Simulation summary

r²SCAN ΔSCF on r²SCAN+rVV10 geometries predicts that a surface Cu atom (bonded to 9 Cu, and to C and Al of the adsorbate; 0.3 Å above the adsorbate-free surface's top heavy atom) beside intact adsorbed AlEt3 on pristine Cu(111) (coverage 1.14 × 10¹⁴ cm⁻²) (remark: its lab check passed, but had no case like this) has a Cu 2p3/2 core-level binding energy relative to E_F (calibrated against one experimental peak) of 932.77 eV, a ΔE_B(Cu 2p3/2) relative to the substrate line of -0.03 eV, an initial-state contribution to the Cu 2p3/2 core-level shift relative to the substrate peak of 0.15 eV and a Cu 2p3/2 core-level shift from the substrate line (final-state part only) of -0.18 eV.